Computed values

an O vacancy near the interface of monoclinic HfO2(001) on amorphous SiO2, 3.4 Å into the amorphous SiO2 from interface 1, at a site bonded to 2 Si by TASK (remark: one site in one model; one charge is only metastable; the same calculation in HSE06 missed its lab check) -> height of the 0/-1 charge-state transition level above the valence band maximum of monoclinic HfO2 5.88 eV, height of the 0/-2 charge-state transition level above the valence band maximum of monoclinic HfO2 5.86 eV, height of the -1/-2 charge-state transition level above the valence band maximum of monoclinic HfO2 5.84 eV